Calculated properties

Crystal & Space group & Case & Theory & Remark & Result \\
\hline
isolated Rh adatom on the bare GaN(10$\bar{1}$0) surface & - & - & transition-state theory on PBEsol with r²SCAN+rVV10's prefactor & the same calculation in r2SCAN+rVV10 missed its lab check on barriers & k$_{hop}$ per path along the easiest direction (T = 25 °C) 980000 s⁻¹; k$_{hop}$ per path along the easiest direction (T = 100 °C) 1.8e+07 s⁻¹; k$_{hop}$ per path along the easiest direction (T = 250 °C) 4.9e+08 s⁻¹; k$_{hop}$ per path along the easiest direction (T = 400 °C) 3e+09 s⁻¹ \\
amorphous SiO$_2$ film surface with an areal OH density of 4.1/nm² & - & (1-ethyl-1,4-cyclohexadiene)(ethylbenzene)ruthenium adsorbed, 1.45 nm² cell & optB88-vdW//r²SCAN+rVV10 & not checked against measurements; one patch of a glass that a learned potential made; the reference surface relaxed to a lower form; the slab has a lower form & adsorption energy for molecular (undissociated) adsorption, negative if favourable -1.55 eV \\
an extra Al atom in hydrogenated amorphous silicon nitride (SiN:H) with 20% H & - & mean over cells' lowest sites & HSE06 on r²SCAN geometries & not checked against measurements; the glass is a bond-switching model; the guest binds to a flaw of the glass in some cells & (3+/+) transition level above the valence band 1.14 eV \\
the aqueous cleavage of the Si-N bond of SiF3-NHSiH3 (a cluster model of silicon nitride) by HF2⁻ & - & 3 further explicit waters, etchant at 1 mol/L, associative path & DLPNO-CCSD(T)/CBS//B3LYP-D4 plus ωB97M-V/SMD solvation & this method missed its lab check; the vibrations don't confirm a saddle & Gibbs free energy of the first transition state (Si-F bond formation) relative to the separated reactants at 25 °C 25.1 kJ/mol \\
the gas-phase dissociation IrOCl3 → IrOCl2 + Cl & - & - & B2GP-PLYP-D3(BJ)//ωB97X-D3(BJ) & not checked against measurements & 0 K bond dissociation energy 2.15 eV \\
AlN(0001) slab with three F adatoms per four first-layer Al atoms & - & surface Al atom (bonded to 3 N and 2 F; 1.7 Å below the adsorbate-free surface's top heavy atom) beside reacted SiCl4 (split into Cl3Si (on F) and Cl (on Al)), coverage 1.00 per nm² & r²SCAN ΔSCF on r²SCAN+rVV10 geometries & its lab check passed, but had no case like this; the slab has an unscreened polarization field; the slab's own field lowers the top's lines by roughly 0.55 eV against the substrate's; its calibration, in a metal, may not carry over; other products may be lower & binding energy E$_b$ of the aluminum 2p3/2 level with respect to the vacuum level of the surface without adsorbates (calibrated to one measured line) 80.96 eV \\
bare amorphous InGaZnO4 & - & N atom (bonded to 3 Si, and to Zn of the surface) of intact adsorbed trisilylamine, coverage 0.86 per nm² & r²SCAN ΔSCF on r²SCAN+rVV10 geometries & its lab check passed, but had no case like this; one small patch, and a learned potential made the glass; at best metastable, as a reacted form is lower & binding energy E$_b$ of the nitrogen 1s level with respect to the vacuum level of the surface without adsorbates (calibrated to one measured line) 403.57 eV \\
gas-phase reaction TeI2 + H2O → TeI(OH) + HI & - & - & transition-state theory on PBE0-D3(BJ) & not checked against measurements; the barrier from the reactants' complex may be much higher & log10 of the pseudo-first-order rate coefficient (s⁻¹) at 200 °C under 100 Pa of the co-reactant -12.4; log10 of the pseudo-first-order rate coefficient (s⁻¹) at 300 °C under 100 Pa of the co-reactant -9.8; log10 of the pseudo-first-order rate coefficient (s⁻¹) at 400 °C under 100 Pa of the co-reactant -8.0 \\
surface reaction cyclo[CH$_2$CH$_2$CH$_2$CH$_2$CH$_2$CH$_2$CH$_2$CH$_2$](ads) → cyclo[CH$_2$CH$_2$CH$_2$CH$_2$CH$_2$CH$_2$CH$_2$CH](ads) + H(ads) on Ir(211) & - & - & harmonic transition-state theory on optB88-vdW//rev-vdW-DF2 & the same calculation in rev-vdW-DF2 missed its lab check on barriers & base-10 logarithm of the forward reaction rate constant in s⁻¹ at 200 °C 9.6; base-10 logarithm of the forward reaction rate constant in s⁻¹ at 300 °C 10.2; base-10 logarithm of the forward reaction rate constant in s⁻¹ at 400 °C 10.6; log10 k$_b$ (s⁻¹ per site, unit coverages) at 300 °C 4.7; base-10 logarithm of the reactive sticking coefficient at 300 °C 0.0 \\
HCl_ads + O_ads -> OH_ads + Cl_ads on Mo$_5$Si$_3$(110) (Si-terminated) & - & - & optB88-vdW//rev-vdW-DF2 & the same calculation in rev-vdW-DF2 missed its lab check & E$_{act}$ vs. separately adsorbed reactants 0.12 eV \\
amorphous oxide with a metal composition of In:Ga:Zn = 5:1:6 & - & Zn atom (bonded to 4 O; 3.81 Å from the defect) at an O vacancy (charge 0; the missing O was bonded to 2 In and 2 Zn; nearest metals Zn at 2.1 Å, In at 2.3 Å, Zn at 2.3 Å, In at 2.5 Å and Zn at 2.9 Å) & HSE06 on r²SCAN geometries & such values missed their lab check; a learned potential made the glass; it may ionize in a larger cell & zinc-67 quadrupolar coupling C_Q -11.5 MHz \\
clean (0001)-oriented α-Al$_2$O$_3$ surface & - & surface Al atom (bonded to 3 O, and to O of the adsorbate; 0.3 Å above the adsorbate-free surface's top heavy atom) beside intact adsorbed SiMe3(OMe), coverage 0.73 per nm² & PBEsol ΔSCF on r²SCAN+rVV10 geometries & its lab check passed, but had no case like this; at best metastable, as a reacted form is lower & ΔBE(Al 2p3/2) vs. the substrate peak -0.14 eV \\
grain boundary self-diffusion along the (11$\bar{2}$4)[1$\bar{1}$00] symmetric tilt boundary in hcp Ru & - & - & r2SCAN & this method missed its lab check & E$_m$ of the Ru vacancy along [1$\bar{1}$00] 1.63 eV; E$_m$ of the Ru vacancy along [22$\bar{4}$$\bar{3}$] 1.34 eV; migration energy of the Ru self-interstitial atom (SIA) in the [1$\bar{1}$00] direction 1.98 eV; migration energy of the Ru self-interstitial atom (SIA) in the [22$\bar{4}$$\bar{3}$] direction 1.37 eV \\
8-formula-unit SrTiO$_3$ perovskite supercell with 4 Ba substituted for Sr & - & one quasi-random cell, (001) film at -2% biaxial strain, space group P42mc, pseudocubic axes a ≤ b & PBEsol & not checked against measurements; for one orientation of the dopants & unit-cell dimension a 3.862 angstrom; unit-cell dimension b 3.862 angstrom; length of lattice vector c 4.063 angstrom; V per formula unit 60.60 Å^3; mean interoctahedral B–X–B bond angle 171.7 degrees \\
ReCl$_5$ + Si$_2$H$_6$ → ReHCl$_4$ + SiH$_3$SiH$_2$Cl ligand-exchange transition state in the gas phase & - & triplet path & ωB97X-D3(BJ) & - & integrated spin density on the atoms of reactant 1 1.99 \\
AlPt$_2$ & Pmma & r2SCAN structure, axes b < c < a & r²SCAN with spin–orbit coupling + Boltzmann transport with a constant relaxation time & the same calculation in r2SCAN missed its lab check on Hall coefficients for a constant mean free path; the mean Hall coefficient's sign depends on the scattering that is assumed & weak-field ordinary Hall coefficient at 295 K with the magnetic field along the a axis -4.53 ×10⁻¹⁰ m³/C; ordinary R$_H$ at 295 K (H ∥ b, low-field limit, negative if electron-like) -10.9 ×10⁻¹⁰ m³/C; ordinary Hall resistivity per unit field ρ$_H$/B at 295 K for weak B along c (negative for electron-like conduction) 9.12 ×10⁻¹⁰ m³/C; directionally averaged low-field Hall coefficient R$_0$ at T = 295 K -2.10 ×10⁻¹⁰ m³/C \\
a free-standing (110) film of 6 cation layers cut from tetragonal (P42/nmc) Hf0.5Zr0.5O2 & - & indexed on a 3.6 × 3.6 × 5.2 Å cell, Hf and Zr in alternate planes, with 1 × (O replaced by 2 F) on each face per 26 Å² cell & HSE06 on r²SCAN+rVV10 geometries & not checked against measurements; it may have no barrier to the lower form; only metastable; the k-mesh can miss a band edge & χ (from bulk CBM, face with higher E$_{vac}$) 3.46 eV; electron affinity (EA) based on the bulk conduction band edge, on the side where the vacuum level is lower 3.39 eV \\
diamond-cubic Ge & - & substitutional platinum, net spin 1 μB at charge +1 and 0 μB at charge 0 & DD-r²SCAN & the spin is unsure; other motions may carry the capture; such barriers missed their lab check, and real ones can be far lower & non-radiative electron-capture barrier by Marcus theory, starting from charge state +1 0.82 eV \\
Si$_3$N$_4$ glass & - & one Ne atom, at one cell's lowest site, centred 2.35 Å from the nearest atom of the undisturbed glass, closest contact Ne to N 2.45 Å, at rest & r²SCAN+rVV10 & a learned potential made the glass & Bader effective charge of neon -0.06 e; maximum displacement d$_{max}$ of any glass atom 0.11 angstrom; glass strain energy 0.06 eV \\
amorphous In-Ga oxide (In:Ga = 3:1) & - & O atom (bonded to 4 In; 3.26 Å from the defect) (the higher in coupling of 2 such) at interstitial H (charge -1; as H on metal; nearest metals In at 1.8 Å, In at 1.9 Å, Ga at 2.8 Å, Ga at 3.0 Å and Ga at 3.7 Å) & r2SCAN & such values missed their lab check; a learned potential made the glass; usually not the lowest form at this charge & ¹⁷O QCC (C_Q) 2.27 MHz; electric field gradient asymmetry parameter 0.55 \\
N-Ga3 dangling bond near the polar GaN/SiO$_2$ interfaces & - & 0.8 Å into the GaN from interface 2, the N face, (000-1), of GaN against SiO2, total charge +1, reaction: N-H + H on an anion → bare N + H2 & r2SCAN & one path at one site in one model; not checked against measurements & energy of the initial structure minus the summed energies of a lone neutral dangling bond, a gas-phase H$_2$ molecule and a hole at the GaN VB maximum -4.15 eV \\
Pca2_1 Hf$_{0.5}$Zr$_{0.5}$O$_2$ (001) slab in vacuum (6 cation layers) & - & polar axis c, Hf and Zr in alternate planes, 1×2 cell, with 2 × (OH⁻ added on the positive face and H⁺ added on the negative face), doped with 2 Y for Hf and 1 O vacancy per 53 Å² cell, dopants in the middle layers & PBEsol on r²SCAN+rVV10 geometries & not checked against measurements; the doped film is only metastable; includes a lasting rearrangement of the host & doping reaction energy (reactant: bixbyite Y$_2$O$_3$, by-product: monoclinic HfO$_2$) -0.055 eV per Y \\
amorphous oxide with a metal composition of In:Ga:Zn = 2:3:1 & - & O atom (bonded to 2 Ga and 1 Zn; 3.41 Å from the defect) at an O vacancy (charge +2; the missing O was bonded to 2 Ga and 1 Zn; nearest metals Zn at 1.6 Å, Ga at 2.4 Å, Ga at 2.7 Å, Zn at 3.5 Å and Ga at 3.5 Å) & LAK on r²SCAN geometries & such values missed their lab check; a learned potential made the glass & ¹⁷O QCC (C_Q) 6.06 MHz \\
otherwise adsorbate-free GaN(10$\bar{1}$0) surface & - & reaction CH3* + H* → CH4(g) (recombinative desorption) at two bonded surface atoms (Sc-CH3 and N-H), 1.32 nm² cell & r²SCAN+rVV10 & - & ΔZPE‡ -0.07 eV; zero-point energy correction to the reaction energy to the separated products 0.01 eV \\